Formula  Symmetry  Method  Mass per unit volume [g cm⁻³]
I2LaO2Sm  P4mm, No. 99  r²SCANh  6.03